Within DFT (PBEsol), Hf₃ZrN₄ (hafnium zirconium nitride) (C2/m) (+1.5% uniaxial strain along [010]) is found to have a calculated bandgap of 0.00 eV. GePbCSn (P3m1) was studied in MACE-MPA-0 (machine-learned potential), where its bulk modulus K equals 61 GPa. A sheet of Sn2GeSe6 (+6% biaxial strain in its plane) was studied in TPSS, where its electron effective mass m* equals 0.37 m₀. Within DFT (PBEsol), B2 RhY is found to have a Hill shear modulus of 37.36 GPa, a Hill-averaged Young's modulus of 101.7 GPa, a C11 of 166.2 GPa, a C12 of 100.2 GPa, a C44 of 40.60 GPa and an isotropic Poisson ratio (VRH) of 0.361. Within DFT (PBEsol), ScTaO₄ (scandium tantalum oxide) (Pc) (remark: doubtful) is found to have an orientationally averaged effective hole mass (harmonic average) of 3.679 m₀. A two-dimensional crystal of Sc₃GaSeTe₅ was studied in r2SCAN meta-GGA (remark: doubtful), where its E_vac − EF equals 5.11 eV. Sn₂SeTe₃ (Pm) (on the lattice of Pt2SeTe3) was studied in DFT (PBEsol) (remark: doubtful: it relaxed to a cell whose proportions differ from the given one's by over 8%), where its density of states N(E) averaged over approximately EF ± 0.2 eV equals 0.412 states/eV per atom. SrHfO₃ (strontium hafnium oxide) (P4mm) was studied in AM05, where its electron effective mass m* equals 0.56 m₀. Within r2SCAN meta-GGA, NiHgF₃ (nickel mercury fluoride) (Pm3̄m) is found to have a density of states N(E) averaged over approximately EF ± 0.2 eV of 0.345 states/eV per atom, a spin polarization around the Fermi energy of 45.55 % and a highest spin magnetic moment among all atomic sites of 1.802 μ_B. AlAuCl₂Br₂ (Cm) was studied in PBE+D3(BJ), where its density ρ equals 4.849 g/cc, its average nearest-neighbor distance ⟨dNN⟩ equals 2.361 Å, its lattice parameter a equals 12.50 Å, its cell parameter along the b axis equals 3.626 Å, its c-axis lattice parameter equals 7.222 Å and its conventional-cell β equals 107.9 deg. SnPbO₂S (I4mm) was studied in PBE+D3(BJ), where its volume per atom equals 17.4 Å³ per atom. Within DFT (PBE), AlGa₅PAs₅ (P3m1) is found to have an orientationally averaged effective hole mass (harmonic average) of 0.106 m₀, a Hill shear modulus of 41.49 GPa, a Hill-averaged Young's modulus of 102.5 GPa, a C11 of 125.4 GPa and a C12 of 40.54 GPa. AuCu2 (P-3m1) (-1% uniaxial strain along [0001]) was studied in DFT-LDA, where its volume per atom equals 13.2 Å³ per atom. Within DFT (PBE), intermetallic NiAl₇ (Cmmm) (-2% uniaxial strain along [100]) is found to have a lattice parameter a of 7.517 Å, a cell parameter along the b axis of 11.81 Å, a c-axis lattice parameter of 2.779 Å, a density ρ of 3.332 g/cc, an average nearest-neighbor distance ⟨dNN⟩ of 2.617 Å and a shortest Al–neighbor distance in the first coordination shell of 2.556 Å. Sr2LaIn (Fm-3m) was studied in DFT (PBEsol), where its formation enthalpy equals -0.04 eV atom⁻¹. Within DFT (PBE), AlIn₃P₂As₂ (Cm) is found to have a formation enthalpy of -0.30 eV atom⁻¹. Within DFT-LDA, Ga₂AlN₃ (gallium aluminum nitride) (P6₃mc) is found to have an electron effective mass m* of 0.22 m₀. intermetallic MgPt₂ (Fd3̄m) was studied in DFT (PBE) (remark: doubtful), where its density of states N(E) averaged over approximately EF ± 0.2 eV equals 0.696 states/eV per atom. W₄S₃Se₅ (P3m1) (+0.75% uniaxial strain along [0001]) was studied in MACE-MPA-0+D3(BJ) (machine-learned potential), where its volume per atom equals 19.6 Å³ per atom. chalcopyrite GaAgSe₂ was studied in DFT-LDA, where its min. optical phonon freq. at Γ (imag. as negative) equals 11.67 cm^-1. Sb₂SeTe₂ (R3m) (+1.6% biaxial strain in the (0001) plane) was studied in PBE+D3(BJ), where its E_strain equals 3.429 meV atom⁻¹ and its mean in-plane stress σ∥ (positive = tensile) equals 1.155 GPa. Sc₄InN₅ (scandium indium nitride) (R3̄m) (-1.5% biaxial strain in the (0001) plane) was studied in DFT (PBEsol), where its volume per atom equals 11.2 Å³ per atom. AgCuO (Cmme) (at 10 GPa) was studied in PBE+D3(BJ) (remark: doubtful: it relaxed to a cell whose proportions differ from the given one's by over 8%; without LO-TO splitting), where its ω_max(Γ) equals 462 cm^-1. Within revTPSS, SnGeSTe (R3m) (remark: doubtful: the gap is so narrow that the bands may be inverted) is found to have an orientationally averaged effective hole mass (harmonic average) of 0.162 m₀.